Calculated properties

compound & symmetry & system & theory & remark & result \\
\hline
amorphous InGaZnO4 (cooled at 270 K/ps) & - & H atom (of a hydroxyl; nearest O at 0.976 and 2.23 Å; its O has Zn at 2.05 Å (which has 4 O), Ga at 2.06 Å (5 O), In at 2.59 Å (6 O)) at interstitial H (charge +1; as a hydroxyl; nearest metals Ga at 2.4 Å, Zn at 2.5 Å, Zn at 2.6 Å, In at 2.9 Å and Zn at 2.9 Å) & LAK on r²SCAN geometries & such values missed their lab check, which had only other elements; a learned potential made the glass; includes a lasting rearrangement of the glass & C_Q (e²qQ/h) of ²H 0.265 MHz; EFG tensor asymmetry 0.02 \\
bixbyite In2O3 & Ia-3 & N on O's site next to Si on In's site, charge 0, on the In site with 6 O at 2.13 to 2.23 Å, atom: Si with 3 O at 1.71 to 1.72 Å and 1 N at 1.72 Å, part of the defect & r²SCAN ΔSCF & such values missed their lab check; the frozen core may make Si's shifts 10 to 20% too large & Si 2p core-level binding energy shift relative to substitutional Si on the In site in charge state +1 -1.31 eV; Si 2p initial-state CLS vs. Si_In (q = +1) -1.44 eV; core-hole screening contribution to the Si 2p binding-energy shift with respect to substitutional Si_In with charge +1 0.13 eV \\
reaction HCOOH* → HCO* + OH* on Ru(0001) precovered with 1.3 PhEt per nm² & - & 1.59 nm² cell, PhEt: ethylbenzene & harmonic transition-state theory on rev-vdW-DF2 & this method missed its lab check on clean surfaces' barriers & log₁₀ of the forward rate constant kf (s⁻¹) at 200 °C 10.4; log₁₀ of the forward rate constant kf (s⁻¹) at 300 °C 10.7; log₁₀ of the forward rate constant kf (s⁻¹) at 400 °C 10.9 \\
Ta(NMe2)5 adsorbed on bare Mo(110) & - & coverage 0.89 per nm², intact & r²SCAN+rVV10 & partly dissociated, with a bond stretched by over 18%; at best metastable, as a reacted form is lower in r2SCAN+rVV10 & largest Δd(C-N) on adsorption 0.021 Å \\
clean Ru(0001) vs. methylated amorphous SiO₂ as a proxy for SiOCH, with Si-CH₃ and OH densities of 2.8 and 1.4 nm⁻² & - & initial uptake of bis(ethylcyclopentadienyl)ruthenium after the inhibitor trimethylamine (100 Pa; a full layer wherever it stays), precursor at 10 Pa & transition-state theory on optB88-vdW//r²SCAN+rVV10 (no better than guessing on published processes) & r2SCAN+rVV10 missed its lab check on sticking probabilities; first steps on ideal surfaces, not a film's selectivity; one patch of a glass that a learned potential made; the limits are for a further step that takes 1 s or no time; the slab may have a lower form; this approach missed its lab check on selectivity; uptake on Ru(0001) is rough; uptake on SiOCH may be too high & lower bound on the uptake rate on Ru(0001) relative to that on SiOCH at 150 °C, as log10 6.4; upper limit of log10(R_Ru(0001)/R_SiOCH) for uptake at 150 °C 10.1 \\
gas-phase reaction BCl3 + NH3 → BCl2(NH2) + HCl & - & - & ωB97M(2)//PBE0-D3(BJ) & not checked against measurements & reaction enthalpy at 298 K -53.7 kJ/mol \\
the aqueous equilibrium [Fe(NH3)2(H2O)4]²⁺ ⇌ [Fe(NH3)2(OH)(H2O)2]⁺ + H2O + H⁺ & - & - & LC-ωPBE-D3(BJ)/SMD//B3LYP-D4 with no outer waters and a literature proton hydration energy & the same calculation in ωB97M-V/SMD missed its lab check; the method's mean absolute error on like measurements is 4.1 log units & −log Ka at 25 °C 9.0 \\
layered hexagonal GaN doped with 16.7 cat% Lu, held flat & - & clamped to the wurtzite phase's (0001) plane at +2% biaxial strain, one quasi-random Ga40Lu8N48 cell & r²SCAN+rVV10 & the same calculation in HSE06 missed its lab check & calculated band gap Eg (counting any defect levels) 1.8 eV \\